Computed values

1. aqueous [Mg(C3H2O4)(OH)(H2O)3]⁻, octahedral, singlet, ligand bound by 2 carboxyl O; ligand, in any protonation state: malonate: B3LYP-D4/C-PCM with no outer waters shortest Mg–O(carboxyl) bond length 2.029 Å, maximum Mg–O(carboxyl) bond distance 2.042 Å, Mg–OOH distance 2.002 Å, shortest Mg–Ow bond distance 2.127 Å, largest Mg–Ow bond distance 2.264 Å